First-principles data

Al2Te3 monolayer in the α-In2Se3 structural family, uniform polarization reversal at fixed lattice
functional: HSE06 on r²SCAN+rVV10 geometries
remark: not checked against measurements; may be much lower on another path; not at this method's own saddle
switching barrier: 147.05 meV per 5-atom cell

Al2Se2Te monolayer, α-In2Se3 structure, selenium-aluminum-tellurium-aluminum-selenium from the bottom, uniform polarization reversal at fixed lattice
functional: r²SCAN+rVV10
remark: not checked against measurements; the gap closes away from the polar form, so it's sensitive to the k-mesh
switching barrier: 66.55 meV per 5-atom cell

Ga2SSe2 monolayer, α-In2Se3 structure, selenium-gallium-sulfur-gallium-selenium from the bottom, uniform polarization reversal at fixed lattice
functional: HSE06 on r²SCAN+rVV10 geometries
remark: not checked against measurements; not at this method's own saddle
switching barrier: 3.65 meV per 5-atom cell

Ga2SeTe2 monolayer, α-In2Se3 structure, tellurium-gallium-selenium-gallium-tellurium from the bottom, uniform polarization reversal at fixed lattice
functional: PBEsol
remark: not checked against measurements; the gap closes away from the polar form, so it's sensitive to the k-mesh
switching barrier: 4.32 meV per 5-atom cell